First-principles data

formula; symmetry; case; functional; remark; maximum zone-center phonon frequency (no LO-TO splitting) [cm-1]
GaBP2; R3m, rhombohedral; (0001)-plane biaxial strain: -0.8%; GGA-PBE; without LO-TO splitting; 712